{"formula": "amorphous SiO2 with 1.4 free OH groups per nm²", "case": "one impact of a neutral 15 eV Ar atom, incident along the normal, aimed at a point 0.1 Å from the highest Si atom, on a line that passes 1.28 Å from O at the top and 1.96 Å from H 0.1 Å above the top, slab at 0 K, depths below the host's highest atom, negative above it", "xc": "r2SCAN molecular dynamics", "remark": "one trajectory, not a mean; a learned potential made the glass", "gain in potential energy (at 1.3 fs) [eV]": -0.02, "gain in potential energy (at 8.8 fs) [eV]": 0.11, "gain in potential energy (at 16.3 fs) [eV]": 1.13, "gain in potential energy (at 25.3 fs) [eV]": 4.33, "gain in potential energy (at 35.8 fs) [eV]": 7.45, "gain in potential energy (at 40.3 fs) [eV]": 7.95}
{"formula": "clean Pt(111)", "case": "one impact of a neutral 6.8 eV Xe atom, target at 0 K, bombarded at 45° to the normal, line of incidence 1.30 and 0.93 Å from two Pt atoms in the top surface plane, depth zero at the highest host atom, negative on the vacuum side", "xc": "r2SCAN molecular dynamics", "remark": "one trajectory, not a mean", "gain in potential energy (at 128.1 fs) [eV]": 2.87, "gain in potential energy (at 134.1 fs) [eV]": 2.66, "gain in potential energy (at 193.7 fs) [eV]": 1.90, "gain in potential energy (at 250 fs) [eV]": 1.92, "gain in potential energy (at 305.7 fs) [eV]": 1.70, "gain in potential energy (at 361.9 fs) [eV]": 0.95}
{"formula": "Si(111), with one H on each top Si atom, then modified (H replaced by F: 7.8 per nm²)", "case": "recoil ejection of SiF from the surface, kick along the outward normal to the group SiF as a whole, which has 3 Si-Si bonds to the surface and whose Si lies 1.61 Å below the highest atom, 1.15 nm² cell at 0 K, one trajectory after a recoil of 7.607 eV", "xc": "r2SCAN molecular dynamics", "gain in potential energy (at 9.45 fs) [eV]": 0.90, "gain in potential energy (at 20.08 fs) [eV]": 2.81, "gain in potential energy (at 33.8 fs) [eV]": 4.58, "gain in potential energy (at 50.38 fs) [eV]": 5.16, "gain in potential energy (at 68.99 fs) [eV]": 5.57, "gain in potential energy (at 91.88 fs) [eV]": 6.38}
{"formula": "uncovered (-111) face of HfO2 in the monoclinic phase", "case": "one impact of a neutral 35 eV Ar atom, perpendicular impact on a slab at 0 K, lateral offsets of 0.80 Å from O lying 1.2 Å below the uppermost host atom and 1.59 Å from Hf lying 1.2 Å below it, depth negative above that atom", "xc": "r2SCAN molecular dynamics", "remark": "one trajectory, not a mean", "gain in potential energy (at 40.1 fs) [eV]": 13.92, "gain in potential energy (at 79.4 fs) [eV]": 20.36, "gain in potential energy (at 119.8 fs) [eV]": 20.87, "gain in potential energy (at 175.9 fs) [eV]": 17.41, "gain in potential energy (at 211.9 fs) [eV]": 16.23, "gain in potential energy (at 253.9 fs) [eV]": 13.03}
{"formula": "clean W(100)", "case": "one impact of a neutral 25 eV He atom, θ = 0° from the surface normal, impact parameters b_1 = 1.65 Å and b_2 = 1.80 Å (both top-layer W), T_slab = 0 K, depth = 0 at the topmost host atom, negative above", "xc": "r2SCAN molecular dynamics", "remark": "one trajectory, not a mean", "gain in potential energy (at 0.4 fs) [eV]": 0.07, "gain in potential energy (at 2.3 fs) [eV]": 0.26, "gain in potential energy (at 4.1 fs) [eV]": 0.72, "gain in potential energy (at 6.1 fs) [eV]": 1.77, "gain in potential energy (at 8 fs) [eV]": 3.96, "gain in potential energy (at 10.1 fs) [eV]": 7.68}
{"formula": "bare Si0.5Ge0.5(100)-p(2×2) with asymmetric dimers", "case": "recoil ejection of Si from the surface, single trajectory, Si bonded to 3 Ge atoms of the slab and 0.88 Å lower than the highest atom, given 6.391 eV of kinetic energy along the outward normal, 1.22 nm² supercell, T = 0 K", "xc": "r2SCAN molecular dynamics", "gain in potential energy (at 85.05 fs) [eV]": 5.50, "gain in potential energy (at 112.87 fs) [eV]": 5.65, "gain in potential energy (at 148.64 fs) [eV]": 5.73}